Simulation summary

We ran HSE03 on Zr3InN (Pm-3m, no. 221) (-2% uniaxial deformation along [001]) and found that its calculated energy gap is 0.00 eV.
We ran DFT-PBEsol on NbPt5Zn2 (I4/mmm, no. 139) (-2% isotropic strain within the (001) plane) and found that its calculated energy gap is 0.00 eV.